Simulation summary

HSE06-D3(BJ)//r²SCAN+rVV10 run on H-capped InP(001)-2×2, neutral Te atom on P's site, a single H on every dimer, surface cell of 1.39 nm² (remark: r2SCAN+rVV10 missed its lab check; the dopant has lost some of that site's bonds) finished: segregation energy from the ninth atomic layer to the top atomic layer (a threefold site next to one anion) (negative if favourable) = -1.06 eV